Calculated properties

AsBePRb4 [R3m] | HSE | formation energy -0.42 eV per atom